Task: estimate the r2SCAN+rVV10 result for the reaction AlCl3(g) → AlCl2* + Cl* (dissociative adsorption; AlCl2 goes to the N atom and Cl to the Al atom) at two bonded surface atoms (bare Al and bare N) on clean (10$\bar{1}$0) face of AlN (1.23 nm² cell).
Answer: zero-point vibrational contribution to the activation energy out of the adsorbed precursor state 0.01 eV, zero-point vibrational contribution to the energy of the activated complex, relative to the separated reactants 0.03 eV, ZPE(adsorbed state before reaction) − ZPE(separated reactants) 0.02 eV and ZPE(product) − ZPE(separated reactants) 0.03 eV

Task: estimate the HSE06 (partly with r2SCAN force constants) + T-matrix and Boltzmann transport result for an Al interstitial in 4H-silicon carbide (4H polytype, charge +3, no free-carrier scattering, averaged over directions) (remark: the same calculation in r2SCAN missed its lab check on dopants that give free carriers; the defect's scattering is probably a little low).
Answer: 300 K lattice thermal conductivity at a defect density of 1E17 cm-3 471 W/m-K, κ$_{ph}$ (T = 300 K, n$_{def}$ = 1 × 10¹⁸ cm⁻³) 465 W/m-K, κ$_L$ at 300 K with 1 × 10¹⁹ defects/cm³ 419 W/m-K, lattice thermal conductivity at 300 K for a defect concentration of 1 × 10²⁰ cm⁻³ 281 W/m-K and κ$_{ph}$ (T = 300 K, n$_{def}$ = 1 × 10²¹ cm⁻³) 133 W/m-K

Q: What does HSE06 on r2SCAN+rVV10 geometries give for polar orthorhombic (Pca21) Hf$_{0.5}$Zr$_{0.5}$O$_2$ with Gd on 6.25% of the cation sites and compensating vacancies on 1.56% of the O sites ((001) film at -2% biaxial strain, one quasi-random Hf15Zr15Gd2O63 cell, uniform polarization reversal with oxygen crossing the cation planes, through Pbcm) (remark: not checked against measurements)?
A: The ferroelectric switching energy barrier is 155.9 meV per formula unit.

Task: estimate the B2GP-PLYP-D3(BJ)//ωB97X-D3(BJ) result for the gas-phase dissociative ionization e⁻ + Si(NH2)(NMe2)2 → Si(NMe2)2⁺ + NH2 + 2 e⁻ (remark: not checked against measurements).
Answer: thermochemical threshold at 0 K 9.87 eV

Q: What does r2SCAN give for an O atom (bonded to 1 In, 1 Ga and 1 Zn; 2.40 Å from the defect) at an O vacancy (charge 0; the missing O was bonded to 1 In, 1 Ga and 1 Zn; nearest metals Zn at 1.7 Å, In at 1.7 Å, Ga at 2.8 Å, In at 3.1 Å and Ga at 3.3 Å) in amorphous InGaZnO$_4$ with a low mass density of 5.24 g cm⁻³ (remark: such values missed their lab check; a learned potential made the glass)?
A: The nuclear quadrupole coupling constant C_Q of ¹⁷O is 4.66 MHz and the quadrupolar asymmetry is 0.08.

Q: What does optB88-vdW//rev-vdW-DF2 give for the reaction SiBrCl3* → SiBrCl2* + Cl* on Si-terminated Mo3Si(110) (remark: the same calculation in rev-vdW-DF2 missed its lab check; an adsorbed state has a lower form, perhaps behind a barrier; DFT didn't follow the whole path)?
A: The activation barrier relative to the adsorbed reactant is 0.22 eV.

Task: estimate the HSE06-D3(BJ)//r2SCAN+rVV10 with a ωB97M-V cluster correction result for the etch step (*O)3Si(OCH3) + HCl(g) → (*O)2SiCl(OCH3) + *OH (HCl breaking the Si-O back bond) on α-cristobalite SiO2(101) with 4.9 single silanols per nm² (1.63 nm² cell) (remark: r2SCAN+rVV10 missed its lab check on barriers).
Answer: ΔE‡ relative to the adsorbed reactants 1.60 eV, relative TS energy (separated reactants = 0) 1.21 eV and E$_a$,rev 0.35 eV

Q: What does r2SCAN+rVV10 give for Mg-Si co-doped wurtzite GaN with 12.5% Mg and 12.5% Si on the cation sites (stress-free, one quasi-random Ga36Mg6Si6N48 cell)?
A: The effective coordination number of gallium is 3.9, the mean interatomic distance from Ga to its bonded neighbors is 1.939 Å, the effective coordination number of silicon is 3.9, the mean interatomic distance from Si to its bonded neighbors is 1.777 Å, the effective coordination number of magnesium is 3.9 and the mean interatomic distance from Mg to its bonded neighbors is 2.030 Å.